| crystal | space group | case | functional | remark | result | measured |
|---|---|---|---|---|---|---|
| Ga₂AlNP₂ | - | (010) film, about 7 Å thick (on the ordered crystal's own axes), with Sb for the outermost P | SCAN | - | ionization potential 5.3 eV | - |
| BiSb₃Se₂Te₄ | Pm | sheet, 2 layers | PBE+D3 | doubtful | electron affinity χ 4.1 eV | - |
| Zn₄SeS₃ | P4̄3m | neutral selenium vacancy, 32-atom cell, from the pure elements | r2SCAN+D4 | - | E_form 4.0 eV | - |
| K8Se3S | Pm-3m | - | DFT-PBE | - | static k value 6 | - |
| TiZrCN | P4mm | boron substituting for carbon (next to 5 Ti and 1 Zr), 1 in 8 | DFT-PBEsol | - | substitution energy 0.8 eV | - |
| TiHfCN | P4/mmm | - | PET-OMat-S (machine-learned potential) | - | incompressibility 243 GPa | - |
| tetragonal chalcocite (Cu₂S) | - | (001) facet, 7.8 Å film | DFT-r2SCAN | - | ionization potential 4.7 eV | - |
| ZrTiCu2 | P4/mmm | - | EAM (force field) | - | volume 15 Å³ per atom | - |
| HfTi₂N₃ | P3̄m1 | zirconium substituting for hafnium, 16.7% Zr | DFT-PBEsol | - | lattice parameter along the a axis 3.060 Å; cell length c 14.86 Å; mean distance between the dopant and its 6 nearest neighbours 2.232 Å; relative change in mean atomic volume 0.239 % | - |
| SrCaBa₂Zr₄O₁₂ | I4/mmm | - | MACE-MPA-0 (machine-learned potential) | doubtful: the cell and its end members may not have kept one structure | ΔH_mix relative to SrBaZr₂O₆ (P4/mmm) and CaBaZr₂O₆ (P4/mmm) 0.252 meV atom⁻¹ | - |
| 3C-SiC | F-43m | (110) surface, 6.2 Å film, hydrogen-capped | DFT-r2SCAN | - | ionization potential 5.3 eV | - |
| (110) AlSb surface | - | 8.7 Å film | DFT-HSE06 | - | electron affinity χ 4.0 eV | electron affinity 3.65 eV (single crystal, (110) face, photoelectric threshold minus gap) |
| InSe | R3m | sheet, 1 layer | DFT-r2SCAN | - | ionization potential 6.3 eV | - |
| TaSi₄C₅ | Imm2 | phosphorus substituting for silicon (site 2 of 2), 25% P | DFT-PBEsol | - | lattice parameter along the a axis 3.040 Å; cell length b 15.73 Å; cell length c 4.510 Å; mean distance between the dopant and its 4 nearest neighbours 1.817 Å; relative change in mean atomic volume -2.070 % | - |
| (100) IrPtGeSi surface | Pmn2₁ | 3.6 Å film | optB88-vdW | - | theoretical energy band gap 0.0 eV | - |
| BiSbBr₆ | C2 | - | MS2 | - | me* 0.66 m₀ | - |